Ge (#227), [211] tensile deformation with full transverse and shear relaxation by r²SCAN -> separation of the neighboring germanium atoms pulled apart most under tensile loading to 12.5% strain 2.655 Å, separation of the neighboring germanium atoms pulled apart most under tensile loading to 15% strain 2.707 Å, separation of the neighboring germanium atoms pulled apart most under tensile loading to 17.5% strain 2.759 Å, separation of the neighboring germanium atoms pulled apart most under tensile loading to 20% strain 2.827 Å, separation of the neighboring germanium atoms pulled apart most under tensile loading to 22.5% strain 2.896 Å